Computed values

Calculations on Pb/RuAl(110) (single adatom, bare surface) with rev-vdW-DF2 yield a shortest interatomic distance to Ru at the equilibrium adsorption site (lowest in energy) of 2.73 Å, a height above the topmost atom of the clean surface at the most stable adsorption site of 2.24 Å, a Bader charge in the ground-state adsorption site of 0.29 e and an adatom local spin magnetic moment, magnitude, by Hirshfeld analysis at the energetically most favourable site of 0.00 μB.